Calculated properties

LDA gives AlAg in Cmmm (on the lattice of IrAg) a DOS within ~0.2 eV of EF of 0.308 states/eV per atom and an average Fermi velocity of 10.70 10⁵ m/s. LDA predicts that NbTi₃C₄ in Pmmm ((001) biaxial strain, ε∥ = +2.4%, ε⊥ = 0) (remark: doubtful: the k-mesh, or the interpolation on it, may be too coarse) has a DOS within ~0.2 eV of EF of 0.261 states/eV per atom. LDA gives CeZrNi₄ in F4̄3m (ε_[111] = +2%, uniaxial) a DOS within ~0.2 eV of EF of 1.496 states/eV per atom, a strain energy of 3.032 meV/atom and an axial stress under uniaxial loading (tensile positive) of 3.600 GPa. PBE predicts that Pb₂TiTaO₆ in P4/mmm (ε_[100] = +1%, uniaxial) has a DOS within ~0.2 eV of EF of 0.296 states/eV per atom, a spin polarization near the Fermi level of 7.97 %, a strain energy of 1.024 meV/atom and an axial stress under uniaxial loading (tensile positive) of 2.431 GPa. PBE predicts that a freestanding sheet of VHfS₂Se₂ has a DOS within ~0.2 eV of EF of 0.478 states/eV per atom, a spin polarization near the Fermi level of 84.08 % and a maximum site-projected spin moment of 1.135 μB. PBE predicts that Hf₃ZrC₂N₂ in Pm has a DOS within ~0.2 eV of EF of 0.248 states/eV per atom. PBEsol predicts that Li2MgSn in Fm-3m (on the lattice of Li2MgPb) has a DOS within ~0.2 eV of EF of 0.246 states/eV per atom and an average Fermi velocity of 7.953 10⁵ m/s. PBEsol gives TlBi in Pm-3m (at 1.5 GPa) a DOS within ~0.2 eV of EF of 0.544 states/eV per atom and an average Fermi velocity of 11.77 10⁵ m/s.